| formula | system | functional | remark | result |
|---|---|---|---|---|
| surface reaction Ir(CH₂CHCH₂)(ads) + O(ads) → Ir(ads) + CH₂CH(CH₂)O(ads) on Ir(100) | - | r2SCAN+rVV10//rev-vdW-DF2 | the same calculation in rev-vdW-DF2 missed its lab check; the saddle is only one stage's, and another may be higher; DFT didn't follow the whole path; an earlier saddle may be higher | activation energy relative to the separately adsorbed reactants 1.33 eV |
| reaction of adsorbed SiCl with adsorbed H to form adsorbed HCl and adsorbed Si on rhodium (100) | - | r2SCAN+rVV10//rev-vdW-DF2 | the same calculation in rev-vdW-DF2 missed its lab check; the path's real top is probably higher; probably too high; only an estimate, as no saddle converged; a reactant or product has no intact minimum | activation energy relative to the separately adsorbed reactants 2.03 eV |
| reaction of adsorbed ZrBr₄ with adsorbed AlH₂ to adsorbed AlH₂Br and adsorbed ZrBr₃ on Al-terminated D0₂₃-ZrAl₃(110) | - | RPBE//rev-vdW-DF2 | - | activation energy relative to the separately adsorbed reactants 0.42 eV |
| elementary step NH₃(ads) + Cl(ads) → NH₂(ads) + HCl(ads) on η2-CuAl(001) (Al/Cu termination, axes b < c < a) | - | RPBE//rev-vdW-DF2 | a lower minimum lies just before the saddle | activation energy relative to the separately adsorbed reactants 1.83 eV |
| the reaction TiF4* + SiH3* → TiF3* + SiH3F* on Si/Ti-terminated Ti5Si3(0001) | - | rev-vdW-DF2 | this method missed its lab check; the program warned about an electronic state; only an estimate, as no saddle converged | activation energy relative to the separately adsorbed reactants 0.82 eV |
| Hf(NH)Br₃* + H* → Hf(NH)Br₂* + HBr* step on the (100) surface of HfN with mixed Hf/N termination | - | RPBE//rev-vdW-DF2 | close to its periodic image, so may depend on the cell's size; freeing the products takes more than this barrier; the path's real top is probably higher; probably too high; only an estimate, as no saddle converged; a reactant or product has no intact minimum | activation energy relative to the separately adsorbed reactants 3.03 eV |
| the reaction HfCpCl3* + SiI3* → HfCpCl2* + SiClI3* on Si-terminated HfSi(210) (axes b < c < a) | - | rev-vdW-DF2 | this method missed its lab check; an adsorbate has partly split; the barrier may be too low, as DFT didn't follow the whole path | activation energy relative to the separately adsorbed reactants 1.83 eV |
| reaction Si3H8* + Cl* → SiH3SiH2SiH2* + HCl* on Si-terminated MnP-type RhSi(011) (axes b < a < c) precovered with 7.6 Cl per nm² | 1.58 nm² cell | optB88-vdW//rev-vdW-DF2 | the same calculation in rev-vdW-DF2 missed its lab check on clean surfaces' barriers; an adsorbed state may be short-lived; the layer rearranges into a higher form than its reference, and a lower one may exist | activation energy relative to the separately adsorbed reactants 1.22 eV |
| the reaction RuCp2* + H* → Ru(Cp)* + CpH* on Ru(10-15) precovered with 11.8 H per nm² | 1.69 nm² cell | optB88-vdW//rev-vdW-DF2 | the same calculation in rev-vdW-DF2 missed its lab check on clean surfaces' barriers; an adsorbate's ring lies on the surface, and has nearly left its metal; the barrier may be far too high, as the path may not begin at the reactant's lowest pose; the barrier may be too low, as DFT didn't follow the whole path; DFT didn't follow the whole path | activation energy relative to the separately adsorbed reactants 1.58 eV |
| MoF₆* + SiI₃* -> MoF₅* + SiFI₃* on Si-terminated Mo₅Si₃ (110) | - | r2SCAN+rVV10//rev-vdW-DF2 | the same calculation in rev-vdW-DF2 missed its lab check; the path may rise further; a much lower path may exist; only an estimate, as no saddle converged; further bonds break past the saddle | activation energy relative to the separately adsorbed reactants 1.54 eV |
| reaction H₂O* + Cl* → HCl* + OH* on Al/Cu-terminated θ-CuAl₂(101) | - | rev-vdW-DF2 | this method missed its lab check; the top lies below the separated reactants or products | activation energy relative to the separately adsorbed reactants 0.60 eV |
| the reaction Si3H8* + Cl* → SiH3SiH2SiH2* + HCl* on Ni-terminated δ-Ni2Si(100) (axes b < a < c) precovered with 5.7 Cl per nm² | 1.05 nm² cell | rev-vdW-DF2 | this method missed its lab check on clean surfaces' barriers; an adsorbed state may be short-lived; it may split as it lands; the barrier may be too high, as the path starts above the reactants' lowest state; the layer rearranges into a higher form than its reference, and a lower one may exist; close to its periodic image, so may depend on the cell's size | activation energy relative to the separately adsorbed reactants 1.59 eV |
| the reaction MoCp2Cl2* + Al(CH3)3* → MoCp2Cl* + Al(CH3)3Cl* on Mo(110) | - | optB88-vdW//rev-vdW-DF2 | the same calculation in rev-vdW-DF2 missed its lab check; the barrier may be far too high, as the path may not begin at the reactant's lowest pose; only an estimate, as no saddle converged | activation energy relative to the separately adsorbed reactants 0.51 eV |
| reaction NiCl2* + Al* → AlCl* + NiCl* on Al/Ni-terminated NiAl(110) precovered with 12.8 Al per nm² | 0.94 nm² cell | rev-vdW-DF2 | this method missed its lab check on clean surfaces' barriers; it may split as it lands; the surface itself rearranges; the barrier may be too low, as DFT didn't follow the whole path; a lower minimum lies just before the saddle; DFT didn't follow the whole path; the top lies below the separated reactants or products | activation energy relative to the separately adsorbed reactants -0.12 eV |
| the reaction Si2H6* + Cl* → SiH3SiH2* + HCl* on Si-terminated TaSi2(10-12) precovered with 9.2 Cl per nm² | 1.53 nm² cell | optB88-vdW//rev-vdW-DF2 | the same calculation in rev-vdW-DF2 missed its lab check on clean surfaces' barriers; the surface itself rearranges; the layer rearranges into a lower form than its reference; it may split as it lands; the layer rearranges into a higher form than its reference, and a lower one may exist; an adsorbed state may be short-lived; the layer has a lower arrangement that the search missed; the barrier may be too high, as the path starts above the reactants' lowest state; may include a further rebuilding of the surface; the layer is metastable | activation energy relative to the separately adsorbed reactants 2.98 eV |
| the reaction Si2H6* + Cl* → SiH3SiH2* + HCl* on Si-terminated NiSi2(111) precovered with 8.7 Cl per nm² | 1.15 nm² cell | RPBE//rev-vdW-DF2 | the surface itself rearranges; the layer rearranges into a higher form than its reference, and a lower one may exist; the barrier may be too high, as the path starts above the reactants' lowest state; a lower path, on which other bonds change too, may exist | activation energy relative to the separately adsorbed reactants 3.59 eV; reverse barrier referenced to the products adsorbed separately 2.63 eV |